Calculated properties

formula	system	theory	remark	mean Born dynamical charge of Tb [e]	mean Born dynamical charge of Hf [e]	mean Born dynamical charge of O [e]
polar orthorhombic (Pca21) HfO2 with Tb on 18.8% of the cation sites and compensating vacancies on 4.69% of the O sites	stress-free, one quasi-random Hf26Tb6O61 cell	r2SCAN+rVV10	the polar phase is strongly distorted	3.97	5.14	-2.58